Computed values

compound, symmetry, functional, result
Pr(HCO2)3 (praseodymium formate), "R3m, No. 160", r²SCAN shifted to the HSE06 gap, long-wavelength limit of the optical refractive index n_∞ 1.69; high-frequency dielectric constant 2.87; refractive index at 589 nm 1.71; birefringence in the long-wavelength limit 0.014; Δn at 589 nm 0.018; Abbe number (ν_d) 53
VNi2Cu, "P4/mmm, No. 123", DFT-r2SCAN, interband contribution to ε_2 at 0.5 eV 94; interband contribution to ε_2 at 0.75 eV 60; interband contribution to ε_2 at 1 eV 47; interband contribution to ε_2 at 1.25 eV 37; interband contribution to ε_2 at 1.5 eV 30; interband contribution to ε_2 at 2 eV 23
TiRuPdAl, P4mm, DFT-r2SCAN, number of electrons in occupied 3p states per Al atom 2.2; centre of gravity of the occupied Al 3p states with respect to the Fermi energy -4.18 eV
Y3Rh9In3Si2, P-62m, DFT-r2SCAN, average volume per atom 16.9 Å^3/atom